Calculated properties

V5RhGa2 (P-4m2) by DFT (r2SCAN) → stiffness coefficient c11 354 GPa, stiffness coefficient c12 121 GPa, stiffness coefficient c13 110 GPa, stiffness coefficient c33 403 GPa, stiffness coefficient c44 85.0 GPa, stiffness coefficient c66 94.3 GPa
Y2AuGa (Amm2) by DFT (r2SCAN) → stiffness coefficient c44 22.3 GPa, stiffness coefficient c55 57.6 GPa, stiffness coefficient c66 66.3 GPa
C18H30Ag6N4O18S2 (P-1) by r2SCAN+rVV10 → stiffness coefficient c45 -0.7 GPa, stiffness coefficient c46 1.0 GPa, stiffness coefficient c56 0.3 GPa
Y2CuP2O (C2/m) by DFT (r2SCAN) → stiffness coefficient c44 38.1 GPa, stiffness coefficient c55 37.4 GPa, stiffness coefficient c66 68.6 GPa, stiffness coefficient c15 4.1 GPa, stiffness coefficient c25 0.2 GPa, stiffness coefficient c35 10.4 GPa
TaVO5 (Pnma) by DFT (r2SCAN) → stiffness coefficient c11 197 GPa, stiffness coefficient c12 85.6 GPa, stiffness coefficient c13 94.9 GPa, stiffness coefficient c22 202 GPa, stiffness coefficient c23 96.7 GPa, stiffness coefficient c33 164 GPa
YIn2GeTe4 (P2/m) by r2SCAN+rVV10 → stiffness coefficient c46 14.4 GPa
PrSF (P4/nmm) by DFT (r2SCAN) → stiffness coefficient c11 175 GPa, stiffness coefficient c12 67.2 GPa, stiffness coefficient c13 76.6 GPa, stiffness coefficient c33 151 GPa, stiffness coefficient c44 53.2 GPa, stiffness coefficient c66 66.2 GPa
Mg5Ir (C2/m) by DFT (r2SCAN) → stiffness coefficient c11 85.0 GPa, stiffness coefficient c12 36.2 GPa, stiffness coefficient c13 21.7 GPa, stiffness coefficient c22 127 GPa, stiffness coefficient c23 45.0 GPa, stiffness coefficient c33 77.1 GPa
Nb4VRh5 (P4/mmm) by DFT (r2SCAN) → stiffness coefficient c11 394 GPa, stiffness coefficient c12 127 GPa, stiffness coefficient c13 178 GPa, stiffness coefficient c33 383 GPa, stiffness coefficient c44 110 GPa, stiffness coefficient c66 36.8 GPa
PtAuTeO6 (C2/c) by DFT (r2SCAN) → stiffness coefficient c44 29.2 GPa, stiffness coefficient c55 24.1 GPa, stiffness coefficient c66 67.7 GPa, stiffness coefficient c15 9.3 GPa, stiffness coefficient c25 0.4 GPa, stiffness coefficient c35 9.3 GPa
Ti5MoIr6 (Immm) by DFT (r2SCAN) → stiffness coefficient c11 381 GPa, stiffness coefficient c12 182 GPa, stiffness coefficient c13 201 GPa, stiffness coefficient c22 415 GPa, stiffness coefficient c23 191 GPa, stiffness coefficient c33 375 GPa
Mn3CoP4 (Pm) by DFT (r2SCAN) → stiffness coefficient c11 299 GPa, stiffness coefficient c12 44.5 GPa, stiffness coefficient c13 62.8 GPa, stiffness coefficient c22 204 GPa, stiffness coefficient c23 65.1 GPa, stiffness coefficient c33 284 GPa
Na3SnSi3O9F (C2/m) by DFT (r2SCAN) → stiffness coefficient c44 6.1 GPa, stiffness coefficient c55 47.1 GPa, stiffness coefficient c66 30.7 GPa, stiffness coefficient c15 9.7 GPa, stiffness coefficient c25 -4.0 GPa, stiffness coefficient c35 -8.4 GPa
Ba3Fe3NbSi2O14 (P321) by r2SCAN+U → stiffness coefficient c11 129 GPa, stiffness coefficient c12 62.2 GPa, stiffness coefficient c13 70.9 GPa, stiffness coefficient c33 163 GPa, stiffness coefficient c44 48.9 GPa, stiffness coefficient c14 7.3 GPa
KAg2SbS3 (P-1) by DFT (r2SCAN) → stiffness coefficient c24 3.7 GPa, stiffness coefficient c25 1.2 GPa, stiffness coefficient c26 1.1 GPa, stiffness coefficient c34 2.8 GPa, stiffness coefficient c35 -4.0 GPa, stiffness coefficient c36 -2.1 GPa
Co4Ni7Ir (P-1) by DFT (r2SCAN) → stiffness coefficient c45 3.4 GPa, stiffness coefficient c46 42.7 GPa, stiffness coefficient c56 -1.3 GPa